DFT results

Within r²SCAN+U, orthorhombic BiMn2O8Os in #65 is found to have an Os 5d electron count per atom (filled states) of 5.2, an EF-referenced center of mass of the occupied Os 5d partial DOS of -5.40 eV, an O 2p electron count per atom (filled states) of 4.9 and an EF-referenced center of mass of the occupied O 2p partial DOS of -4.49 eV.
Within DFT (r2SCAN), rhombohedral MoRh9V2 in #160 is found to have a V 3d electron count per atom (filled states) of 3.7, an EF-referenced center of mass of the occupied V 3d partial DOS of -2.41 eV, a Mo 4d electron count per atom (filled states) of 5.1, an EF-referenced center of mass of the occupied Mo 4d partial DOS of -3.40 eV, a Rh 4d electron count per atom (filled states) of 8.2 and an EF-referenced center of mass of the occupied Rh 4d partial DOS of -3.31 eV.
Within DFT (r2SCAN), cubic AuCu4Sb in #216 is found to have a Sb 5p electron count per atom (filled states) of 3.6 and an EF-referenced center of mass of the occupied Sb 5p partial DOS of -4.41 eV.
K2GeO2S in C2/m was studied in DFT (r2SCAN), where its O 2p electron count per atom (filled states) equals 5.1, its occupied O 2p band center relative to the valence band maximum equals -2.14 eV, its S 3p electron count per atom (filled states) equals 4.9 and its occupied S 3p band center relative to the valence band maximum equals -0.88 eV.
monoclinic C16H14Br2CuN2O4 in #15 was studied in r²SCAN+rVV10, where its C 2p electron count per atom (filled states) equals 2.7, its occupied C 2p band center relative to the valence band maximum equals -5.88 eV, its O 2p electron count per atom (filled states) equals 4.4, its occupied O 2p band center relative to the valence band maximum equals -4.59 eV, its Br 4p electron count per atom (filled states) equals 5.0 and its occupied Br 4p band center relative to the valence band maximum equals -3.34 eV.
Within r²SCAN+rVV10, C19H16ClRh in C2 is found to have a Rh 4d electron count per atom (filled states) of 7.9, an occupied Rh 4d band center relative to the valence band maximum of -1.56 eV, a C 2p electron count per atom (filled states) of 3.1, a H 1s electron count per atom (filled states) of 0.7, an occupied H 1s band center relative to the valence band maximum of -6.42 eV and a Cl 3p electron count per atom (filled states) of 5.5.
rhombohedral GeH6K2O6 in #148 was studied in DFT (r2SCAN), where its O 2p electron count per atom (filled states) equals 5.1, its occupied O 2p band center relative to the valence band maximum equals -2.02 eV, its H 1s electron count per atom (filled states) equals 0.3 and its occupied H 1s band center relative to the valence band maximum equals -4.92 eV.
Within DFT (r2SCAN), Sr2Ru2Rh3B4 in Fmmm is found to have a Ru 4d electron count per atom (filled states) of 7.4, an EF-referenced center of mass of the occupied Ru 4d partial DOS of -2.69 eV, a Rh 4d electron count per atom (filled states) of 8.3, an EF-referenced center of mass of the occupied Rh 4d partial DOS of -2.64 eV, a B 2p electron count per atom (filled states) of 2.4 and an EF-referenced center of mass of the occupied B 2p partial DOS of -3.54 eV.
AgTiS2 in P63/mmc was studied in DFT (r2SCAN), where its Ag 4d electron count per atom (filled states) equals 9.8, its EF-referenced center of mass of the occupied Ag 4d partial DOS equals -4.69 eV, its Ti 3d electron count per atom (filled states) equals 2.8, its EF-referenced center of mass of the occupied Ti 3d partial DOS equals -3.21 eV, its S 3p electron count per atom (filled states) equals 4.7 and its EF-referenced center of mass of the occupied S 3p partial DOS equals -4.16 eV.
Within DFT (r2SCAN), tetragonal Ga6Sn in #125 is found to have a Ga 4s electron count per atom (filled states) of 1.1, an EF-referenced center of mass of the occupied Ga 4s partial DOS of -5.79 eV, a Ga 4p electron count per atom (filled states) of 1.9, an EF-referenced center of mass of the occupied Ga 4p partial DOS of -4.07 eV, a Sn 5s electron count per atom (filled states) of 1.6 and an EF-referenced center of mass of the occupied Sn 5s partial DOS of -6.06 eV.
Within DFT (r2SCAN), La11Ni4Zn9 in Cmmm is found to have a La 5d electron count per atom (filled states) of 2.6, an EF-referenced center of mass of the occupied La 5d partial DOS of -1.75 eV, a La 4f electron count per atom (filled states) of 0.2, an EF-referenced center of mass of the occupied La 4f partial DOS of -1.19 eV, a Ni 3d electron count per atom (filled states) of 8.9 and an EF-referenced center of mass of the occupied Ni 3d partial DOS of -1.96 eV.
Within DFT (r2SCAN), hexagonal Al2RhSc6 in #189 is found to have a Sc 3d electron count per atom (filled states) of 1.8, an EF-referenced center of mass of the occupied Sc 3d partial DOS of -1.33 eV, a Rh 4d electron count per atom (filled states) of 8.4, an EF-referenced center of mass of the occupied Rh 4d partial DOS of -2.85 eV, an Al 3p electron count per atom (filled states) of 2.7 and an EF-referenced center of mass of the occupied Al 3p partial DOS of -1.75 eV.
Within DFT (r2SCAN), tetragonal AuLaSc in #129 is found to have an Au 5d electron count per atom (filled states) of 9.5 and an EF-referenced center of mass of the occupied Au 5d partial DOS of -5.14 eV.
Within DFT (r2SCAN), monoclinic Mg2Mn3S8V in #12 is found to have a Mn 3d electron count per atom (filled states) of 5.2, an occupied Mn 3d band center relative to the valence band maximum of -3.37 eV, a V 3d electron count per atom (filled states) of 3.6, an occupied V 3d band center relative to the valence band maximum of -1.99 eV, a S 3p electron count per atom (filled states) of 5.0 and an occupied S 3p band center relative to the valence band maximum of -3.16 eV.
monoclinic AlCo2La2Mg3 in #8 was studied in DFT (r2SCAN), where its Al 3p electron count per atom (filled states) equals 2.6 and its EF-referenced center of mass of the occupied Al 3p partial DOS equals -2.14 eV.
monoclinic AsNpTe in #11 was studied in r²SCAN+rVV10, where its Np 6d electron count per atom (filled states) equals 2.4, its Np 5f electron count per atom (filled states) equals 4.1, its EF-referenced center of mass of the occupied Np 5f partial DOS equals -0.71 eV, its As 4s electron count per atom (filled states) equals 1.6, its EF-referenced center of mass of the occupied As 4s partial DOS equals -10.58 eV and its As 4p electron count per atom (filled states) equals 3.3.
tetragonal Bi2OSSr5 in #123 was studied in r²SCAN+rVV10, where its Bi 6s electron count per atom (filled states) equals 1.8, its occupied Bi 6s band center relative to the valence band maximum equals -9.88 eV, its Bi 6p electron count per atom (filled states) equals 5.0, its occupied Bi 6p band center relative to the valence band maximum equals -1.31 eV, its O 2p electron count per atom (filled states) equals 5.4 and its occupied O 2p band center relative to the valence band maximum equals -3.29 eV.
trigonal Au3ScZn2 in #164 was studied in DFT (r2SCAN), where its Sc 3d electron count per atom (filled states) equals 2.0, its EF-referenced center of mass of the occupied Sc 3d partial DOS equals -2.67 eV, its Au 5d electron count per atom (filled states) equals 9.7, its EF-referenced center of mass of the occupied Au 5d partial DOS equals -5.09 eV, its Zn 3d electron count per atom (filled states) equals 10 and its EF-referenced center of mass of the occupied Zn 3d partial DOS equals -7.74 eV.
C20H8NiS12 in P-1 was studied in r²SCAN+rVV10, where its Ni 3d electron count per atom (filled states) equals 8.7, its EF-referenced center of mass of the occupied Ni 3d partial DOS equals -2.34 eV, its C 2p electron count per atom (filled states) equals 3.0, its H 1s electron count per atom (filled states) equals 0.7, its EF-referenced center of mass of the occupied H 1s partial DOS equals -7.21 eV and its S 3p electron count per atom (filled states) equals 4.0.
La2MgSnO6 in P21/c was studied in DFT (r2SCAN), where its Sn 5p electron count per atom (filled states) equals 0.8, its occupied Sn 5p band center relative to the valence band maximum equals -3.38 eV, its O 2p electron count per atom (filled states) equals 5.0 and its occupied O 2p band center relative to the valence band maximum equals -1.60 eV.
monoclinic CoRhSc2Te2 in #6 was studied in DFT (r2SCAN), where its Co 3d electron count per atom (filled states) equals 8.2, its occupied Co 3d band center relative to the valence band maximum equals -1.42 eV, its Sc 3d electron count per atom (filled states) equals 2.0, its occupied Sc 3d band center relative to the valence band maximum equals -2.35 eV, its Rh 4d electron count per atom (filled states) equals 8.5 and its occupied Rh 4d band center relative to the valence band maximum equals -2.77 eV.
monoclinic Ag2AsBa8 in #8 was studied in DFT (r2SCAN), where its As 4p electron count per atom (filled states) equals 5.0 and its EF-referenced center of mass of the occupied As 4p partial DOS equals -2.22 eV.
Mn2Co6C in Fm-3m was studied in DFT (r2SCAN), where its Mn 3d electron count per atom (filled states) equals 5.7, its EF-referenced center of mass of the occupied Mn 3d partial DOS equals -2.24 eV, its Co 3d electron count per atom (filled states) equals 7.8, its EF-referenced center of mass of the occupied Co 3d partial DOS equals -2.00 eV, its C 2p electron count per atom (filled states) equals 3.4 and its EF-referenced center of mass of the occupied C 2p partial DOS equals -5.92 eV.
tetragonal Al2Ca4N in #141 was studied in DFT (r2SCAN), where its Al 3p electron count per atom (filled states) equals 3.0, its EF-referenced center of mass of the occupied Al 3p partial DOS equals -1.30 eV, its N 2p electron count per atom (filled states) equals 4.9 and its EF-referenced center of mass of the occupied N 2p partial DOS equals -2.26 eV.
Within DFT (r2SCAN), tetragonal AuGe2Sc2 in #127 is found to have a Sc 3d electron count per atom (filled states) of 1.9, an EF-referenced center of mass of the occupied Sc 3d partial DOS of -2.03 eV, an Au 5d electron count per atom (filled states) of 9.6, an EF-referenced center of mass of the occupied Au 5d partial DOS of -5.23 eV, a Ge 4s electron count per atom (filled states) of 1.4 and an EF-referenced center of mass of the occupied Ge 4s partial DOS of -9.24 eV.
trigonal Cs3O8S2Tl in #164 was studied in DFT (r2SCAN), where its Cs 5p electron count per atom (filled states) equals 5.9, its occupied Cs 5p band center relative to the valence band maximum equals -6.28 eV, its Tl 6s electron count per atom (filled states) equals 1.9, its occupied Tl 6s band center relative to the valence band maximum equals -2.48 eV, its Tl 6p electron count per atom (filled states) equals 0.5 and its occupied Tl 6p band center relative to the valence band maximum equals -5.15 eV.
Within r²SCAN+rVV10, C12H24CoN18O10 in P-1 is found to have a N 2p electron count per atom (filled states) of 3.5, an occupied N 2p band center relative to the valence band maximum of -5.23 eV, a H 1s electron count per atom (filled states) of 0.4 and an occupied H 1s band center relative to the valence band maximum of -8.59 eV.
Within DFT (r2SCAN), tetragonal Au6InSn in #139 is found to have an Au 5d electron count per atom (filled states) of 9.7, an EF-referenced center of mass of the occupied Au 5d partial DOS of -4.46 eV, an In 5s electron count per atom (filled states) of 1.4, an EF-referenced center of mass of the occupied In 5s partial DOS of -5.70 eV, an In 5p electron count per atom (filled states) of 2.2 and an EF-referenced center of mass of the occupied In 5p partial DOS of -4.21 eV.
monoclinic F5SbZn in #9 was studied in DFT (r2SCAN), where its F 2p electron count per atom (filled states) equals 5.7 and its occupied F 2p band center relative to the valence band maximum equals -3.57 eV.
Co5Ga3Ge2 in Cmcm was studied in DFT (r2SCAN), where its Ge 4s electron count per atom (filled states) equals 1.4, its EF-referenced center of mass of the occupied Ge 4s partial DOS equals -9.36 eV, its Ge 4p electron count per atom (filled states) equals 2.9 and its EF-referenced center of mass of the occupied Ge 4p partial DOS equals -4.15 eV.
orthorhombic Ga2Mg5 in #72 was studied in DFT (r2SCAN), where its Ga 4s electron count per atom (filled states) equals 1.7, its EF-referenced center of mass of the occupied Ga 4s partial DOS equals -6.44 eV, its Ga 4p electron count per atom (filled states) equals 3.9 and its EF-referenced center of mass of the occupied Ga 4p partial DOS equals -2.39 eV.
orthorhombic CaNi2P4 in #70 was studied in DFT (r2SCAN), where its Ni 3d electron count per atom (filled states) equals 8.9, its EF-referenced center of mass of the occupied Ni 3d partial DOS equals -2.57 eV, its P 3p electron count per atom (filled states) equals 3.7 and its EF-referenced center of mass of the occupied P 3p partial DOS equals -4.88 eV.